aqueous-phase hydrolytic cleavage of the Si–F bond of Si(OH)3-F with H3O⁺ as the acid, 3 further explicit waters, etchant at 1 mol/L, associative path / LC-ωPBE-D3(BJ)/SMD//B3LYP-D4 (remark: this method missed its lab check; the change with temperature is unreliable; probably too high, as the hydronium must stay beside the bond) / decadic logarithm of the Eyring–Polanyi rate per bond in s⁻¹ at 80 °C with etchant at 1 mol dm⁻³ -3.3 / decadic logarithm of the Eyring–Polanyi rate per bond in s⁻¹ at 160 °C with etchant at 1 mol dm⁻³ -2.1
HF-induced splitting of the Si–N bond in a water-solvated silicon nitride cluster (Si(NH2)2F-NHSiH3), 1 further explicit water, etchant at 1 mol/L, associative path / ωB97M-V/C-PCM//B3LYP-D4 (remark: this method missed its lab check; the change with temperature is unreliable; probably overstates the barrier, as another protonated group would leave first; ωB97M-V's Si-N barriers are far below those from measured etch rates) / decadic logarithm of the Eyring–Polanyi rate per bond in s⁻¹ at 80 °C with etchant at 1 mol dm⁻³ 0.2
aqueous cleavage of the Si-O bond of Si(OSi(OH)3)2F-OSi(OH)3 (a cluster model of SiO2) by H3PO4, 3 further explicit waters, etchant at 1 mol/L, associative path / PBE0-D3(BJ)/SMD//B3LYP-D4 (remark: this method missed its lab check; the change with temperature is unreliable) / decadic logarithm of the Eyring–Polanyi rate per bond in s⁻¹ at 80 °C with etchant at 1 mol dm⁻³ 1.3 / decadic logarithm of the Eyring–Polanyi rate per bond in s⁻¹ at 160 °C with etchant at 1 mol dm⁻³ 1.1
aqueous cleavage of the Si-Si bond of SiH-Si across the dimer of a nine-atom cage cut from Si(100) and capped with H (a cluster model of silicon) by F⁻, 3 further explicit waters, etchant at 1 mol/L, associative path / PBE0-D3(BJ)/SMD//B3LYP-D4 (remark: this method missed its lab check; the change with temperature is unreliable) / decadic logarithm of the Eyring–Polanyi rate per bond in s⁻¹ at 80 °C with etchant at 1 mol dm⁻³ -2.5
aqueous cleavage of the P-O bond of [PH(O)(OH)-OPH(O)2]⁻ by water, 3 further explicit waters, in pure water, direct path with no adduct / LC-ωPBE-D3(BJ)/SMD//B3LYP-D4 (remark: this method missed its lab check; the change with temperature is unreliable) / log10 of the pseudo-first-order Eyring rate constant per bond in s⁻¹ at 80 °C in pure water -2.4 / log10 of the pseudo-first-order Eyring rate constant per bond in s⁻¹ at 160 °C in pure water -1.0
acidic hydrolysis of SiH2(SiH3)–F (a cluster model for Si after halogen-based etching) at its Si–F bond by H3O⁺ in water, 3 further explicit waters, etchant at 1 mol/L, associative path / ωB97M-V/C-PCM//B3LYP-D4 (remark: this method missed its lab check; the change with temperature is unreliable; probably too high, as the hydronium must stay beside the bond) / decadic logarithm of the Eyring–Polanyi rate per bond in s⁻¹ at 80 °C with etchant at 1 mol dm⁻³ 0.0 / decadic logarithm of the Eyring–Polanyi rate per bond in s⁻¹ at 160 °C with etchant at 1 mol dm⁻³ 0.7
the aqueous oxidation of the Si-Si bond of Si(OH)3-SiH3 (a cluster model of silicon) by H2O2 with F⁻, 3 further explicit waters, etchant at 1 mol/L, its parts already together, multistep oxidation / r2SCAN-D4/SMD//B3LYP-D4 (remark: this method missed its lab check; the change with temperature is unreliable) / common logarithm of the transition-state theory (TST) rate per bond per second with 1 molar pre-associated etchant at 80 °C 4.5
the aqueous oxidation of the Ge-Ge bond of Ge(GeH3)3-GeH3 (a cluster model of germanium) by H2O2, 3 further explicit waters, etchant at 1 mol/L, one-step oxidation / LC-ωPBE-D3(BJ)/SMD//B3LYP-D4 (remark: this method missed its lab check; the change with temperature is unreliable; B3LYP-D4 and ωB97M-V disagree, so the saddle may be misplaced; ωB97M-V's barriers for Ge and SiGe are far above those from measured etch rates) / decadic logarithm of the Eyring–Polanyi rate per bond in s⁻¹ at 80 °C with etchant at 1 mol dm⁻³ -19.8